At the transition-state theory on optB88-vdW//r²SCAN+rVV10 level, the reaction EtSH → SEt* + H* (by S-H scission; EtSH = ethanethiol) on amorphous Al2O3 with 7.2 OH/nm² (1.11 nm² surface unit cell, gas-phase pressure of 10 Pa) (remark: r2SCAN+rVV10 missed its lab check on sticking probabilities; one patch of a glass that a learned potential made; the slab has a lower form; with estimated vibrations) shows a log10 of the forward rate constant from the adsorbed state (s⁻¹) at 250 °C of 6.1.
According to harmonic transition-state theory on rev-vdW-DF2, AlCl3* + CoCl2* -> AlCl4* + CoCl* on Al/Co-terminated CoAl (110) (remark: this method missed its lab check on barriers; only an estimate, as no saddle converged) has a log10 k_fwd (s⁻¹ per site, unit coverages) at 200 °C of 0.7, a log10 k_fwd (s⁻¹ per site, unit coverages) at 300 °C of 2.7 and a log10 k_fwd (s⁻¹ per site, unit coverages) at 400 °C of 4.1.
At the HSE06+rVV10 on r²SCAN+rVV10 geometries level, one Mo atom on free-standing monolayer 1H-MoS2 with Re in place of one Mo (remark: not checked against measurements; a trap on the path costs more to leave; assumes that the spin changes freely) shows a barrier to cross the sheet from its landing position of 1.05 eV.
At the r²SCAN ΔSCF level, a H interstitial neighboring O substituting for P in zinc-blende indium monophosphide (space group F-43m) (charge +2, atom: O with 1 H at 0.98 Å and 2 In at 2.29 Å, part of the defect) (remark: such values missed their lab check; one k-point can split like atoms by about 0.3 eV) shows an O 1s core-level binding energy shift relative to substitutional O on the P site in charge state +1 of 1.46 eV, an initial-state contribution to the O 1s core-level shift relative to substitutional O on the P site in charge state +1 of 0.26 eV and an O 1s XPS shift due to final-state effects (referenced to oxygen substituting for phosphorus in the +1 charge state) of 1.20 eV.
At the RPBE-D3//r²SCAN+rVV10 level, amorphous SiO2 bearing 4.1 Si-CH3 per nm², with adsorbed B2H6 (non-dissociative adsorption, θ = 0.69 nm⁻²) (remark: not checked against measurements; one small patch, and a learned potential made the glass) shows an adsorption energy E_ads (negative = exothermic) of -0.36 eV.
According to r²SCAN ΔSCF on r²SCAN+rVV10 geometries, a Ru atom (in C8H8O2Ru; bonded to 6 C, and to N of the surface) of the adsorbed product of the step Ru(chd)(CO)3 → Ru(chd)(CO)2* + CO (chd = 1,3-cyclohexadiene) on β-Si3N4(0001) (6.0 NH2/nm², 6.0 NH/nm²) (adsorbed at an areal density of 0.67/nm²) (remark: its lab check passed, but had no case like this; its calibration, in a metal, may not carry over; the product may have lower forms; less sure for a transition metal in a compound) has a Ru 3d5/2 core ionization energy (relative to the vacuum level of the surface with no adsorbate, calibrated using one experimental peak) of 285.00 eV.
According to RPBE//r²SCAN+rVV10, the reaction AlMe3 → C3H8Al* + H* (by C-H scission; AlMe3 = trimethylaluminium) on bare Mo(110) (1.12 nm² cell) (remark: r2SCAN+rVV10 missed its lab check on barriers; a lower path may exist; a lower, reacted state exists) has a ΔE‡ (from the adsorbed state) of 0.57 eV.
According to r²SCAN+rVV10//rev-vdW-DF2, NH* dissociation to H* and N* on the Si-terminated TaSi2(10-12) surface (remark: not checked against measurements; the surface itself rearranges) has an energy change of the surface reaction, each species adsorbed on its own of 0.23 eV.
At the DD-r²SCAN level, a Cl interstitial in diamond cubic elemental silicon (space group Fd-3m) (lowest-energy structure taken separately for each charge) shows a V_rel (q = 0) of 18.7 Å3, a lowest (most negative or least positive) strain derivative of the formation energy among defect orientations, (001) biaxial tension, q = 0 of -151 meV/%, a max. slope of formation energy vs. (001) biaxial tensile strain across orientational variants of the defect, charge 0 of -142 meV/%, a lowest slope of formation energy vs. tensile strain among defect orientations, uniaxial stress along [110], charge 0 of -132 meV/% and a rate of change of the formation energy with uniaxial-stress tensile strain along [110], q = 0, highest value over orientations of -4 meV/%.
According to PBEsol + Landauer transport, the (21-32) twin boundary in WC-type WC (remark: the same calculation in r2SCAN missed its lab check on pure metals' clean boundaries) has an areal resistance of 7.23 fΩ m², a mean probability of electron backscattering at the interface of 69.0 % and a G/A (Landauer) of 0.09537 ×10¹⁵ S/m².
At the r²SCAN-D4//ωB97X-D3(BJ) level, the gas-phase ion-pair dissociation e⁻ + GeHF2Cl → GeHFCl⁺ + F⁻ + e⁻ (remark: not checked against measurements) shows a thermochemical reaction threshold ΔE(0 K) of 10.63 eV.
According to r²SCAN, 3C-SiC (F-43m) with B on 0.926% of the Si sites (4.5×10²⁰ cm⁻³) (periodic array of neutral dopants, at the undoped r2SCAN lattice) (remark: not checked against measurements) has a difference in Fermi level depth in the valence band (with SOC minus without, undoped host, rigid bands, equal hole count) of 0.004 eV.